| Compound | Space group | Method | Average distance from the Ag site to its 2 nearest neighbors [Å] |
|---|---|---|---|
| InAgO | C2/m | DFT-PBEsol | 2.200 |
| In3Ag5O4 | C2/m | DFT-PBEsol | 2.077 |